Computed values

[HSE06] monoclinic HfO2, substitutional Sn impurity at the Hf site next to a substitutional Sr impurity at the Hf site (Sn_Hf–Sr_Hf) (remark: the host may rearrange around Sn_Hf–Sr_Hf(0)): metastable E(0/−) - E_VBM = 1.32 eV, metastable E_CBM - E(0/−) = 4.36 eV
[PBE0] monoclinic ZrO2, substitutional Cl impurity at the O site next to a substitutional F impurity at the O site (Cl_O–F_O): metastable E(0/−) - E_VBM = 5.58 eV, metastable E(−/2−) - E_VBM = 5.54 eV
[HSE06] beta-Ga2O3, substitutional Li impurity at the Ga site next to a substitutional Li impurity at the Ga site (Li_Ga–Li_Ga): metastable E(−/2−) - E_VBM = 2.19 eV, metastable E_CBM - E(−/2−) = 2.00 eV, metastable E(2−/3−) - E_VBM = 2.17 eV, metastable E_CBM - E(2−/3−) = 2.01 eV
[HSE06] alpha-Al2O3 in R-3c, Ga on Al's site next to interstitial Cu (remark: the host may rearrange around Ga_Al–Cu_i(-1)): metastable E(0/−) - E_VBM = 6.30 eV, metastable E_CBM - E(0/−) = 1.80 eV